DFT results

ramsdellite TiO2 (Pnma), (100) in-plane biaxial strain of -1% / DFT-HSE06 / longest distance from O to its first shell of neighbours: 2.072 Å / strain normal to the (100) plane: 0.842 %
Pb2ZrSnO6 (Pm), (001) in-plane biaxial strain of +0.75% / DFT-r2SCAN / longest distance from O to its first shell of neighbours: 2.202 Å / strain normal to the (001) plane: -0.588 %
C4H5IN2O (P-1), (010) in-plane biaxial strain of -3% / HSE06+D3 / longest distance from O to its first shell of neighbours: 1.397 Å / strain normal to the (010) plane: 2.063 %
ordered ZnSi0.75Ge0.25O3 (P-1), 5 GPa / DFT-HSE06 / longest distance from O to its first shell of neighbours: 2.151 Å / change in volume: -1.800 %
Bi2InO4F (C2/m), +0.8% biaxial strain in the (001) plane / DFT-r2SCAN / longest distance from O to its first shell of neighbours: 2.489 Å / strain normal to the (001) plane: -0.572 %
YCuW2O8 (P-1) / DFT-HSE06 / longest distance from O to its first shell of neighbours: 2.418 Å
MgV2O2F8 (C2/m), (001) in-plane biaxial strain of +1% / HSE06+D3 / longest distance from O to its first shell of neighbours: 1.544 Å / strain normal to the (001) plane: -0.710 %
C15H30InN3O3S3 (P-1) / r2SCAN+D3(BJ) / longest distance from O to its first shell of neighbours: 1.277 Å